Simulation summary

With ωB97X-D3(BJ), we obtain for the transition state of the gas-phase reaction WF6 + SiH(NH2)3 → WHF5 + SiF(NH2)3 (singlet path; second reactant: a molecular model of a hydride on nitride; surface modeled: silicon nitride) a r_W–F (breaking bond) of 2.01 Å, a Mayer bond index of the breaking W···F bond of 0.64, a r_Si–H (breaking bond) of 1.63 Å, a Mayer bond index of the breaking Si···H bond of 0.44, a r_W–H (forming bond) of 1.82 Å and a Mayer bond order of the developing tungsten–hydrogen bond of 0.49.

Calculations on the gas-phase insertion reaction of SiF₂ with WF₆ giving W(SiF₃)F₅ with ωB97X-D3(BJ) yield a W–F bond distance (reacting bond, first reactant) of 1.84 Å, a MBO(W–F) for the reacting bond in the first reactant of 1.09 and a q_Hirshfeld(W) in the first reactant of 0.99 e.

Calculations on the WOF₄ + H → WOF₃ + HF abstraction transition state in the gas phase (S = 1/2 pathway) with ωB97X-D3(BJ) yield a r_W–F (breaking bond) of 1.94 Å, a Mayer bond index of the breaking W···F bond of 0.74, a r_H–F (forming bond) of 1.37 Å and a Mayer bond order of the developing hydrogen–fluorine bond of 0.21.

Calculations on gaseous WF2Cl4⁻ (doublet, anion of: tetrachlorodifluorotungsten) with ωB97X-D3(BJ) yield a central atom–ligand distance d(W–F) of 1.849 Å, a central atom–ligand distance d(W–Cl) of 2.349 Å, a smallest angle subtended at tungsten by two bonded chlorine atoms of 90 °, a ∠(Cl–W–Cl)_max of 180 °, a Cl–W–F interatomic angle of 90 ° and a θ_F-W-F of 180 °.